Crystal, Space group, System, Theory, Remark, Result
TiPtCu2, P21/m, -, DFT (r2SCAN), -, lattice constant a 4.637 angstrom; unit-cell parameter b 4.459 angstrom; length of lattice vector c 5.262 angstrom; mass per unit volume 11.30 g/cm3; average nearest-neighbor distance ⟨dNN⟩ 2.549 angstrom; cell angle beta (conventional cell) 90.51 °
Ag6InSn, P-6m2, -, hybrid DFT (HSE06), doubtful, N(E) within ~0.4 eV of EF 0.228 states/eV per atom
Ti3Ru3Ir2PtSn3, Imm2, -, r2SCAN+D3(BJ)-ATM, -, N(E) within ~0.4 eV of EF 0.320 states/eV per atom
Cs2TiF4Cl2(010) surface, C2/m, film thickness 10.3 Å, DFT (PBEsol), -, surface energy σ 0.12 J/m²
Ga2Te5, I4/m, "Mn substituting for Te (4-fold site), 1 in 20", hybrid DFT (HSE06), -, substitutional energy -0.86 eV
TiMo2Ge6, C222, "neutral vacant Ge site (next to 5 Ge, 2 Mo and 3 Ti), pure-element reservoirs, 36-atom supercell", DFT (LDA), doubtful: it includes the strain energy of another functional's geometry, formation energy E_f 1.33 eV
FePt2Ni(100) surface, I-4m2, film thickness 5.6 Å, hybrid DFT (HSE06), -, vacuum work function 4.73 eV
CuInTe2(100) surface, Pmn21, film thickness 8.8 Å, DFT (r2SCAN), -, E_vac − E_CBM 3.97 eV
Hf4AuGaN2, P-6m2, "(11-20) surface, 8.0 Å film", hybrid DFT (HSE06), -, calculated Eg 0.00 eV
TiW7, P-4m2, "Nb substituting for Ti, 1 out of 4", hybrid DFT (HSE06), -, N(E) within ~0.4 eV of EF 0.502 states/eV per atom
ScMn4Al8, C2/m, "Tl substituting for Al (12-fold site), 1 out of 16", MACE-MPA-0 (machine-learned potential), -, substitutional energy 1.99 eV
Hf2MoPd(110) surface, Fm-3m, film thickness 11.5 Å, WC, -, N(E) within ~0.2 eV of EF 0.747 states/eV per atom
SrMgPt2Zn, I-4m2, "La substituting for Sr, 1 out of 5", hybrid DFT (HSE06), -, substitutional energy -0.83 eV
Y2Ge5(100) surface, Pmmn, film thickness 3.9 Å, hybrid DFT (HSE06), -, calculated Eg 0.00 eV
ScZr5Rh6, Cmmm, -, hybrid DFT (HSE06), -, N(E) within ~0.4 eV of EF 0.731 states/eV per atom
Ru3Co2Cu, Amm2, "(010) surface, 6.6 Å film", DFT (r2SCAN), doubtful: it includes the strain energy of another functional's geometry, surface energy σ 2.61 J/m²